DFT results

Formula	Space group	Theory	Electron effective mass [m_e]
Na2LaBiTe4	P2/m	MS2	0.24
MgAl2GeN4	I-4	DFT (PBEsol)	0.27